First-principles data

formula  space group  system  expt.  functional  remark  enthalpy of formation [eV per atom]
trigonal BiZn₂CdSb  #156  superlattice with a 3 + 3 repeat  -  HSE06  doubtful: it includes the strain energy of another functional's geometry  0.02
VZnCd2  P4/mmm  -  -  GGA-PBEsol  -  0.20
hexagonal Cr₃N  #182  -  -  GGA-PBEsol  -  -0.39
tetragonal Rh₂MoTa  #123  superlattice with a 3 + 3 repeat  -  SevenNet-l3i5 (machine-learned potential)  -  -0.29
cubic Co₄FeW  #216  -  -  PET-OMat-S (machine-learned potential)  -  0.08
tetragonal In₂SeS  #129  superlattice with a 2 + 2 repeat  -  HSE06  -  -0.44
Ti3Ag3Pt2  R-3m  2 + 2 superlattice  -  GGA-PBEsol  -  -0.31
SbTeSe  C2/m  -  -  r²SCAN  -  -0.18
rhombohedral CrCu₂SbTe₄  #166  superlattice with a 1 + 1 repeat  -  LDA  doubtful: it includes the strain energy of another functional's geometry  0.40
rhombohedral TaScN₂  #160  -  -  PET-MAD-S 1.6 (machine-learned potential)  -  -1.81
L12 ZrIr3  Pm-3m  -  -  MACE-MPA-0 (machine-learned potential)  -  -0.72
A15 SnV₃  #223  -  formation enthalpy -66.9 kJ/mol (cubic, 298 K)  GGA-PBEsol  -  -0.11
W2Ag2CuAl3  P4mm  -  -  HSE06  -  0.32
orthorhombic AuPt₈NiRu₂  #25  superlattice with a 1 + 1 repeat  -  PET-OMat-S (machine-learned potential)  -  0.07
rhombohedral TiZrMg₂O₆  #146  superlattice with a 2 + 2 repeat  -  SCAN  doubtful: it includes the strain energy of another functional's geometry  -3.37
orthorhombic InFeCrY₂  #51  superlattice with a 2 + 2 repeat  -  GGA-PBEsol  -  -0.07